bare Cu(111), reaction MoCl5 → MoCl4* + Cl* at a full inhibitor layer of acetic acid (bound by AcOH → C2H3O2* + ½ H2; 6.7 per nm²), 1.48 nm² cell / r2SCAN+rVV10 (remark: the inhibitors move aside, over an unknown barrier) / q_Bader of the reacting Cu atom at the transition state: 0.17 e / q_Bader of the reacting Mo atom at the transition state: 2.05 e / q_Bader of the reacting Cl atom at the transition state: -0.62 e